{"compound": "Sn3C2Ge", "space_group": "I-4m2, No. 119", "method": "PET-OMat-S (machine-learned potential)", "remark": "without LO-TO splitting", "highest phonon wavenumber at q = 0 (without LO–TO splitting) [cm^-1]": 498}
{"compound": "NiPd", "space_group": "Pm-3m, No. 221", "method": "r2SCAN", "calculated energy band gap [eV]": 0.00}